First-principles data

ωB97M-V/SMD//B3LYP-D4 run on second intermediate in the aqueous cleavage of the Ge-O bond of Ge(OH)2F-OGe(OH)3 (a cluster model of GeO2) by water, 3 further explicit waters, in pure water, associative path; at this point: adduct finished: Ge-O Wiberg bond order (bond to the leaving group) = 0.68, intrinsic atomic orbital charge on the central Ge = 1.76 e, intrinsic atomic orbital charge on the leaving O = -0.94 e
HSE06 on r2SCAN geometries run on H-terminated Si(111) (one H per surface Si atom), recoil ejection of Si from the surface, kick along the outward normal to the Si atom, which has 4 Si-Si bonds to the surface and lies 2.26 Å below the highest atom, 1.15 nm² cell at 0 K (remark: the same calculation in r2SCAN missed its lab check on differences between elements' cohesive energies) finished: frozen-atom removal energy (to take neutral Si far away with every atom frozen) = 9.51 eV
r2SCAN+rVV10 run on single Cu atom on S-deficient freestanding monolayer 1T-HfS2, with a closest pair of S atoms removed from the top and bottom surfaces, as adsorbed (remark: this method missed its lab check) finished: distance from the sheet's mid-plane = 1.13 Å
ωB97M-V//r2SCAN+rVV10 with a CCSD(T) cluster correction run on methylated a-SiO2 representing SiOCH, with surface densities of 2.8 nm⁻² for Si-CH3 and 1.4 nm⁻² for OH, reaction O-H* + Ge2H6 → O-GeH2(GeH3)* + H2, 1.45 nm² supercell (remark: not checked against measurements; one patch of a glass that a learned potential made; the slab may have a lower form) finished: reaction energy (from the separated reactants to the adsorbed products) = -0.49 eV, reaction energy (from the separated reactants to the separated products) = -0.43 eV, desorption energy of the gaseous product = 0.07 eV
r2SCAN+rVV10 run on H2S adsorbed on bare Mo(110), coverage 0.89 per nm², intact (remark: at best metastable, as a reacted form is lower in r2SCAN+rVV10) finished: shortest bond from adsorbate S to surface Mo = 2.45 Å, largest change in S-H bond length on adsorption = 0.023 Å
r²SCAN run on Ru (P6_3/mmc), Ti diffusion via vacancies, substituting for Ru, as a complex with a vacant Ru site finished: Bader charge of Ti (at the transition state) = 1.39 e, magnetic moment of Ti (at the transition state) = 0.0 μB, relaxation volume (at the transition state) = -0.5 Å³, shortest Ti-Ru distance (at the transition state) = 2.36 Å
rev-vdW-DF2 run on reaction Ti(C6H6)2(g) + 1/2 [Al(N(CH3)2)3]2(g) + 33/2 H2(g) → TiAl(s) + 3 CH3NCH2(g) + 12 CH4(g) (remark: this method missed its lab check, putting depositions too far uphill) finished: electronic reaction energy = -8.14 eV, reaction free energy with each gas at 1 bar (200 °C) = -5.64 eV, reaction free energy with each gas at 1 bar (300 °C) = -5.58 eV, reaction free energy with each gas at 1 bar (400 °C) = -5.46 eV
a collision-limit estimate on ωB97M(2)//PBE0-D3(BJ) run on gas-phase reaction SnMe2 → SnMe + Me (remark: not checked against measurements; spin-orbit coupling is treated only roughly) finished: log10 of an upper bound on the high-pressure rate constant in s⁻¹ (200 °C) = -8.6, log10 of an upper bound on the high-pressure rate constant in s⁻¹ (300 °C) = -4.1, log10 of an upper bound on the high-pressure rate constant in s⁻¹ (400 °C) = -0.9
LDA on r2SCAN+rVV10 geometries run on a free-standing (-101) film of 8 cation layers cut from monoclinic (P21/c) HfO2, with 1 HCl taken up on each face per 35 Å² cell (remark: not checked against measurements; sensitive to the arrangement of H) finished: magnitude of the difference between its faces' vacuum levels = 0.01 eV
rev-vdW-DF2//r2SCAN+rVV10 run on clean GaN(10-10), strained by −3.0% in its plane, neutral Mg atom on Ga's site, 1.24 nm² cell (remark: r2SCAN+rVV10 missed its lab check) finished: segregation energy from the sixth atomic layer to the top atomic layer (negative if favourable) = -0.84 eV, segregation energy from the sixth atomic layer to the second atomic layer (negative if favourable) = 0.06 eV, segregation energy from the sixth atomic layer to the third atomic layer (negative if favourable) = -0.29 eV, segregation energy from the sixth atomic layer to the fourth atomic layer (negative if favourable) = -0.03 eV
HSE06-D3(BJ)//r2SCAN+rVV10 run on model native oxide of Mo: a-MoO3, 4.1 OH nm⁻², reaction BuSH → SBu* + H* (by S-H scission; BuSH = butanethiol), 1.46 nm² supercell (remark: not checked against measurements; one patch of a glass that a learned potential made) finished: reaction energy (from the separated reactants to the adsorbed products) = -0.70 eV
HSE run on zinc-blende SiGe (F-43m), B on Ge's site next to interstitial H, an ordered alloy, in its lowest form at each charge (remark: the pair may not be bound; not checked against measurements) finished: transition level above valence band (0/-2) = 0.96 eV, pressure coefficient of the transition level's height above the valence band (0/-2) = -30 meV/GPa, pressure coefficient of the transition level's depth below the conduction band (0/-2) = 13 meV/GPa
HSE run on GaAs, point defect Pt_Ga, M_tot = 1 μ_B at q = 0, M_tot = 0 μ_B at q = -1 (remark: the spin is unsure; a lower electronic state was found; from an extrapolated curve; such barriers missed their lab check, and real ones can be far lower) finished: classical capture barrier from the configuration-coordinate curves (hole capture at charge -1) = 0.34 eV
RPBE run on coincidence interface of Cu(001) with TiN(001), periodic interface cell with 13:9 surface cells, 33.7° between the lattices, TiN strain 1.5% × 1.5% (remark: the same calculation in r2SCAN missed its lab check; an idealized interface) finished: work of adhesion = 0.73 J/m², work of separation (each face keeping its interfacial atoms) = 0.82 J/m²
one-shot HSE06 on r2SCAN+rVV10 orbitals and geometries run on vacuum-separated ZrO2 (111) slab containing 5 cation layers and constructed from the monoclinic structure (space group P21/c), each face losing 2 O per 49 Å² and gaining 2 F for every O lost (remark: this method missed its lab check; the k-mesh can miss a band edge) finished: ionisation energy (from the bulk band edge, mean of both faces) = 9.19 eV
r²SCAN run on a-InGaZnO4 at a low density of 5.53 g/cm³, Zn atom (bonded to 4 O; 3.84 Å from the defect) at an O vacancy holding two H (charge +2; as one H on metal and a hydroxyl; the missing O was bonded to 1 In and 2 Ga; nearest metals Ga at 1.7 Å, In at 2.2 Å, Ga at 2.5 Å, Zn at 3.0 Å and Ga at 3.5 Å) (remark: not checked against measurements; a learned potential made the glass; without the cell's charged background, about 0.2 eV higher per unit of positive charge; with the core hole its sign may differ) finished: initial-state Zn 1s binding-energy shift (relative to its element's mean in the defect-free film) = 0.28 eV, initial-state Zn 1s binding-energy shift (relative to the same atom without the defect) = -0.01 eV
r2SCAN+rVV10 run on an adatom of K on free-standing monolayer 1T-HfS2 finished: most stable charge with Fermi level in mid gap = 1 e
BEEF-vdW on rev-vdW-DF2 geometries run on clean copper (100) surface, ordered monolayer of the phosphonic acid C10H6F17O3P (R-PO(OH)2 → RPO3H* + ½ H2, R = 1H,1H,2H,2H-perfluorodecyl), 2.25 × 10¹⁴ molecules/cm², 1 per cell (remark: this kind of calculation missed its lab check; such changes were mostly too negative) finished: change in work function on coating = -0.46 eV
r2SCAN-D4//PBE0-D3(BJ) run on the gas-phase reaction Rh(EtCp)(C2H4)2 + NH3 → Rh(NH2)(C2H4)2 + EtCpH (remark: not checked against measurements) finished: reaction enthalpy at 298 K = 197.7 kJ/mol
ωB97M-V//ωB97X-D3(BJ) run on gas-phase H-loss channel CF3SH⁻ → CF3S⁻ + H (parent anion made up of loosely bound fragments), parent molecule: trifluoromethanethiol (remark: not checked against measurements) finished: dissociation energy at 0 K = 1.28 eV
optB88-vdW//rev-vdW-DF2 run on reaction Co(tmeda)* → Co(CH3N(CH3)CH2CHN(CH3)CH3)* + H* on Si-terminated CoSi2(111), tmeda: tetramethylethylenediamine (remark: the same calculation in rev-vdW-DF2 missed its lab check; the barrier may be too low, as DFT didn't follow the whole path) finished: activation barrier from the adsorbed reactant = 1.01 eV
B3LYP-D4/C-PCM run on second intermediate in the aqueous cleavage of the Si-Si bond of SiH2(OH)-Si(OH)3 (a cluster model of silicon) by HF, 3 further explicit waters, etchant at 1 mol/L, associative path; at this point: with the bond broken and a new group on the center finished: Si-Si distance (bond to the leaving group) = 4.090 Å, Si-F distance (new bond) = 1.638 Å, angle between the new bond and the bond to the leaving group = 92 degrees
a mean-field microkinetic model on r2SCAN+rVV10//rev-vdW-DF2 (worse than guessing on published processes) run on thermal ALD of iridium on Ir(111) from (ethylcyclopentadienyl)(1,5-cyclooctadiene)iridium with consecutive O3 and H2 pulses, doses: 10 Pa for 2 s then 100 Pa for 10 s then 100 Pa for 10 s, with 5 s purges, cod: 1,5-cyclooctadiene (remark: this model missed its lab check; the model has no sink for the precursor's carbon, so any that stays limits growth; no growth of Ir; that may be false, as this functional puts deposition too far uphill) finished: net Ir growth per cycle (100 °C) = 0.00 atoms/nm², net Ir growth per cycle (300 °C) = 0.040 atoms/nm²
ωB97M-V//ωB97X-D3(BJ) run on gaseous BH(NEtMe), name: (ethylmethylamido)hydridoboron finished: B 2p share of the orbital emptied by vertical ionization = 65 %, B 2s share of the orbital emptied by vertical ionization = 18 %, H 1s share of the orbital emptied by vertical ionization = 5 %, share of the orbital emptied by vertical ionization that lies outside the free atoms' occupied shells = 6 %, root-mean-square radius of the orbital emptied by vertical ionization = 1.4 Å